Simulation summary

Q: What does PBEsol give for an isolated Ru adatom on the bare GaAs(110) surface (remark: the same calculation in r2SCAN+rVV10 missed its lab check on barriers; the adatom is metastable, as it's lower once it enters or rearranges the surface; it may sink or react before it hops; it lies within the top layers, so is no ordinary adatom; the saddle lies beneath the surface; assumes that the spin changes freely along the path; functionals disagree on its spin)?
A: The surface migration energy by the hopping mechanism, second easiest direction is 1.359 eV.

Task: estimate the r2SCAN+rVV10 result for Ta/Cu(110) (single adatom, 3% biaxial tensile strain) (remark: not checked against measurements; the adatom is metastable, as it's lower once it enters or rearranges the surface).
Answer: surface migration energy by the hopping mechanism, second easiest direction 1.988 eV and exchange-mechanism migration barrier of the adatom at the surface 0.141 eV